DFT results

When one Ar atom in a-SiO2 (closest guest–host pair Ar···O at 2.62 Å, in one cell's bottleneck, bounded by a ring of 8 Si plus 8 O and centred 2.03 Å from the nearest atom of the glass without the guest) is calculated with transition-state theory on r2SCAN+rVV10 (remark: not checked against measurements; a learned potential made the glass; uncertain by an order of magnitude or more), the common logarithm of that cell's permeation coefficient in mol/(m s Pa) for a dilute gas at 25 °C is -34.2, the common logarithm of that cell's permeation coefficient in mol/(m s Pa) for a dilute gas at 200 °C is -26.8, the common logarithm of that cell's permeation coefficient in mol/(m s Pa) for a dilute gas at 400 °C is -23.0 and the common logarithm of that cell's permeation coefficient in mol/(m s Pa) for a dilute gas at 900 °C is -19.2.